Simulation summary

Crystal & Space group & Method & Remark & Result \\
\hline
tetragonal ZrO2(001)/rhombohedral CdCN2(01-12) interface, lattice match 2 & - & r2SCAN+rVV10 with HSE06 band edges & - & valence band lineup (film measured from the substrate) -2.12 eV; conduction band lineup (film measured from the substrate) -0.0286 eV \\
Fd-3m YIr2(110) on F-43m InP(110) & - & r2SCAN+rVV10 with HSE06 band edges & this method failed a lab check: a barrier's change between two metals on one substrate & n-type SBH 0.372 eV; p-type SBH 1.01 eV \\
Ca3Al2As4 & C2/c & HSE06 & - & theoretical energy gap 1.73 eV \\
R-3m Bi2Te2Se(0001) on P63mc CdS(0001)A & - & r2SCAN+rVV10 with HSE06 band edges & - & valence band lineup (film measured from the substrate) 0.296 eV; conduction band lineup (film measured from the substrate) -1.60 eV \\